DFT results

ordered In0.5Al0.5Se (I4/mcm, #140) | r²SCAN+rVV10 | phonon contribution to the Helmholtz free energy (T = 50 K) 30 meV per atom | phonon contribution to the Helmholtz free energy (T = 100 K) 25 meV per atom | phonon contribution to the Helmholtz free energy (T = 200 K) 1 meV per atom | phonon contribution to the Helmholtz free energy (T = 298 K) -33 meV per atom | phonon contribution to the Helmholtz free energy (T = 600 K) -179 meV per atom | phonon contribution to the Helmholtz free energy (T = 1000 K) -432 meV per atom
AlFeZnO4 (Imma, #74) | r²SCAN+U | phonon contribution to the Helmholtz free energy (T = 50 K) 74 meV per atom | phonon contribution to the Helmholtz free energy (T = 100 K) 73 meV per atom | phonon contribution to the Helmholtz free energy (T = 200 K) 67 meV per atom | phonon contribution to the Helmholtz free energy (T = 298 K) 55 meV per atom | phonon contribution to the Helmholtz free energy (T = 600 K) -18 meV per atom | phonon contribution to the Helmholtz free energy (T = 1000 K) -170 meV per atom